Task: estimate the r²SCAN+rVV10 with independent particles and HSE06's gap, where absorption reaches 1 per μm result for Br$_7$CuLiNb (C2) (gap: HSE06, wavelength: 589, thickness: 500) (remark: by direct transitions alone, 0.05 eV above the indirect gap).
Answer: photon energy at which absorption reaches 1 per μm 1.05 eV

Q: What does r²SCAN with independent particles and HSE06's gap, where absorption reaches 1 per μm give for AsBeGaTe (P1) (gap: HSE06, wavelength: 589, thickness: 500) (remark: by direct transitions alone, 0.34 eV above the indirect gap)?
A: The photon energy at which absorption reaches 1 per μm is 2.48 eV.

Q: What does r²SCAN+rVV10 with independent particles and G0W0's gap, where absorption reaches 1 per μm give for BaSe (Cmcm) (gap: G0W0, wavelength: 589, thickness: 500)?
A: The photon energy at which absorption reaches 1 per μm is 3.40 eV.

Task: estimate the r²SCAN+rVV10 with independent particles and HSE06's gap, where absorption reaches 1 per μm result for TlMgPS4 (I222) (gap: HSE06, wavelength: 589, thickness: 500) (remark: by direct transitions alone, 0.27 eV above the indirect gap).
Answer: photon energy at which absorption reaches 1 per μm 3.95 eV

Q: What does r²SCAN with independent particles and HSE06's gap, where absorption reaches 1 per μm give for GeMo$_2$N$_8$Si$_3$ (P3m1) (gap: HSE06, wavelength: 589, thickness: 500) (remark: by direct transitions alone, 0.67 eV above the indirect gap)?
A: The photon energy at which absorption reaches 1 per μm is 2.41 eV.

Q: What does r²SCAN+U with independent particles and HSE06's gap, where absorption reaches 1 per μm give for β-Mn2V2O7 (C2/m) (gap: HSE06, wavelength: 589, thickness: 500)?
A: The photon energy at which absorption reaches 1 per μm is 2.25 eV.

Q: What does r²SCAN+rVV10 with independent particles and HSE06's gap, where absorption reaches 1 per μm give for Br$_6$ClHf$_2$ (C2) (gap: HSE06, wavelength: 589, thickness: 500) (remark: by direct transitions alone, 0.06 eV above the indirect gap)?
A: The photon energy at which absorption reaches 1 per μm is 1.70 eV.

Task: estimate the r²SCAN+rVV10 with independent particles and HSE06's gap, where absorption reaches 1 per μm result for AsCd (P4$_2$/mnm) (gap: HSE06, wavelength: 589, thickness: 500).
Answer: photon energy at which absorption reaches 1 per μm 0.52 eV

Q: What does r²SCAN+rVV10 with independent particles and HSE06's gap, where absorption reaches 1 per μm give for LiBeN (P21/c) (gap: HSE06, wavelength: 589, thickness: 500) (remark: by direct transitions alone, 0.84 eV above the indirect gap)?
A: The photon energy at which absorption reaches 1 per μm is 4.72 eV.

Q: What does r²SCAN+U with independent particles and HSE06's gap, where absorption reaches 1 per μm give for LiMnVO4 (Cmcm) (gap: HSE06, wavelength: 589, thickness: 500) (remark: by direct transitions alone, 0.09 eV above the indirect gap)?
A: The photon energy at which absorption reaches 1 per μm is 3.62 eV.

Q: What does r²SCAN+D4 with independent particles and HSE06's gap, where absorption reaches 1 per μm give for HHfNO (Pnma) (gap: HSE06, wavelength: 589, thickness: 500) (remark: by direct transitions alone, 0.22 eV above the indirect gap)?
A: The photon energy at which absorption reaches 1 per μm is 4.56 eV.

Q: What does r²SCAN+rVV10 with independent particles and HSE06's gap, where absorption reaches 1 per μm give for LuLi6Sb3 (R-3m) (gap: HSE06, wavelength: 589, thickness: 500) (remark: by direct transitions alone, 0.99 eV above the indirect gap)?
A: The photon energy at which absorption reaches 1 per μm is 1.49 eV.

Q: What does r²SCAN+rVV10 with independent particles and G0W0's gap, where absorption reaches 1 per μm give for O$_3$Rb$_2$Sn$_2$ (I2$_1$3) (gap: G0W0, wavelength: 450, thickness: 500) (remark: by direct transitions alone, 0.04 eV above the indirect gap)?
A: The photon energy at which absorption reaches 1 per μm is 2.86 eV.

Task: estimate the r²SCAN with independent particles and HSE06's gap, where absorption reaches 1 per μm result for LuO$_4$U (P4/mbm) (gap: HSE06, wavelength: 589, thickness: 500) (remark: by direct transitions alone, 0.16 eV above the indirect gap).
Answer: photon energy at which absorption reaches 1 per μm 3.20 eV

Q: What does r²SCAN with independent particles and HSE06's gap, where absorption reaches 1 per μm give for perovskite LaO$_3$Rh (gap: HSE06, wavelength: 589, thickness: 500)?
A: The photon energy at which absorption reaches 1 per μm is 2.34 eV.

Q: What does r²SCAN+rVV10 with independent particles and HSE06's gap, where absorption reaches 1 per μm give for RbNi(SeH)Se (P21/m) (gap: HSE06, wavelength: 510, thickness: 500) (remark: by direct transitions alone, 0.17 eV above the indirect gap)?
A: The photon energy at which absorption reaches 1 per μm is 2.29 eV.